Computed values

When CrTiV2 [No. 71] is calculated with SG4, the density of states within about 0.2 eV of the Fermi energy is 1.315 states/eV per atom and the ⟨vF⟩ is 2.986 10⁵ m/s.
When CMo3NRu [No. 44] (uniaxially strained by -1% along [100]) is calculated with DFT (r2SCAN), the unit cell dimension a is 4.124 Å, the b lattice parameter is 4.185 Å, the unit-cell edge length c is 8.321 Å, the theoretical density is 9.594 g/cc, the mean distance to the closest neighbouring atom is 2.083 Å and the shortest center-to-vertex distance in the Ru coordination polyhedron is 2.080 Å.
When La2O6SnSr [No. 148] is calculated with SevenNet-l3i5 (machine-learned potential), the bulk modulus B is 90 GPa.
We ran HSEsol on MnNb3Si2Sn2 [No. 187] and found that its density of states within about 0.4 eV of the Fermi energy is 0.331 states/eV per atom, its electron spin polarization in an energy window around EF is -3.43 % and its largest local magnetic moment (spin contribution) is 3.397 μ_B.
When U2W [I4/mmm] is calculated with optPBE-vdW, the V/N is 19.6 A^3/atom.
We ran DFT (r2SCAN) on Ag4Pd5 [No. 12] and found that its theoretical density is 11.15 g/cc, its mean distance to the closest neighbouring atom is 2.804 Å, its unit cell dimension a is 8.892 Å, its b lattice parameter is 4.009 Å, its unit-cell edge length c is 8.459 Å and its conventional unit-cell parameter β is 107.9 deg.
We ran DFT (PBEsol) on ordered Ga0.5Al0.5P [No. 156] (biaxial ε∥ = -1%, (0001) plane) and found that its εzz (z normal to the (0001) plane) is 0.471 %.
We ran DFT (r2SCAN) on Ba6NiAu [P-31c] and found that its V/N is 51.0 A^3/atom.
We ran MACE-MPA-0+D3(BJ) (machine-learned potential) on C12H10Br2ZnN2O4 [No. 2] and found that its V/N is 11.5 A^3/atom.
When V12Mo2SiGe [Fm-3] is calculated with DFT (PBEsol), the density of states within about 0.4 eV of the Fermi energy is 0.972 states/eV per atom.
We ran mTASK on BaZrIrAl [F-43m] (remark: doubtful: the gap is so narrow that the bands may be inverted) and found that its hole conductivity effective mass (directional harmonic mean) is 0.204 mₑ.
We ran rVV10 on PbSnSe2 [Amm2] and found that its calculated VBM–CBM gap is 0.44 eV.
We ran DFT (r2SCAN) on LaCo2Ga [P63/mmc] and found that its V/N is 19.5 A^3/atom.
When β-Al2O5Ti is calculated with DFT (r2SCAN), the me* is 2.58 mₑ.
We ran DFT (PBEsol) on Hf4N3 [No. 12] (biaxial ε∥ = -1%, (001) plane) and found that its V/N is 12.8 A^3/atom.
When Bi2CsMg4Sb [No. 123] is calculated with DFT (PBEsol) (remark: without LO-TO splitting), the highest phonon wavenumber at q = 0 (without LO–TO splitting) is 263 1/cm.